## NiAs$_2$O$_6$ [P$\bar{3}$1m, #162]
r2SCAN+U shifted to the HSE06 gap results
static refractive index n(0): 1.94
clamped-ion dielectric permittivity ε(∞): 3.75
refractive index at 589 nm: 1.96
static electronic birefringence: 0.063
birefringence at 589 nm: 0.064
Abbe no.: 48

## Be2ZnH6 [Ibam]
r2SCAN shifted to the HSE06 gap results
static refractive index n(0): 1.80
clamped-ion dielectric permittivity ε(∞): 3.23
refractive index at 589 nm: 1.83
static electronic birefringence: 0.029
birefringence at 589 nm: 0.033
Abbe no.: 33

## Bi$_2$GaKRb$_2$ [Ibam, #72]
r2SCAN+rVV10 shifted to the HSE06 gap results
static refractive index n(0): 3.13
clamped-ion dielectric permittivity ε(∞): 9.81
refractive index at 589 nm: 3.09
static electronic birefringence: 0.222
birefringence at 589 nm: 0.936
direct absorption edge (α = 1 μm⁻¹): 0.76 eV

## Nb$_2$Mn$_2$Zn$_2$O$_9$ [P$\bar{3}$c1, #165]
r2SCAN+U shifted to the HSE06 gap results
static refractive index n(0): 2.17
clamped-ion dielectric permittivity ε(∞): 4.70
refractive index at 589 nm: 2.24
static electronic birefringence: 0.123
birefringence at 589 nm: 0.141
Abbe no.: 21

## FeTl$_3$Na$_3$Br$_8$ [C2/m, #12]
r2SCAN+U+rVV10 shifted to the HSE06 gap results
static refractive index n(0): 1.92
clamped-ion dielectric permittivity ε(∞): 3.67
refractive index at 589 nm: 1.98
static electronic birefringence: 0.099
birefringence at 589 nm: 0.115
Abbe no.: 22

## C$_{10}$H$_{10}$Cl$_2$N$_2$Si [P$\bar{1}$, #2]
r2SCAN+rVV10 shifted to the HSE06 gap results
static refractive index n(0): 1.85
clamped-ion dielectric permittivity ε(∞): 3.41
refractive index at 589 nm: 1.91
static electronic birefringence: 0.367
birefringence at 589 nm: 0.445
Abbe no.: 16

## Fe$_3$TeO$_8$ [P2, #3]
r2SCAN+U shifted to the HSE06 gap results
static refractive index n(0): 2.71
clamped-ion dielectric permittivity ε(∞): 7.33
refractive index at 589 nm: 2.17
static electronic birefringence: 0.436
birefringence at 589 nm: 0.868
direct absorption edge (α = 1 μm⁻¹): 1.27 eV

## C$_4$H$_4$N$_4$O$_2$ [Pccn, #56]
r2SCAN+rVV10 shifted to the HSE06 gap results
static refractive index n(0): 1.87
clamped-ion dielectric permittivity ε(∞): 3.49
refractive index at 589 nm: 1.98
static electronic birefringence: 0.560
birefringence at 589 nm: 0.737
direct absorption edge (α = 1 μm⁻¹): 3.48 eV